Calculated properties

crystal, symmetry, method, crystal density [g/cc], formation energy ΔE_cp relative to the most competing phases [meV atom⁻¹], cohesion energy [eV atom⁻¹]
Ga₄GeO₄, No. 82, DFT (r2SCAN), 4.91, 236, 4.29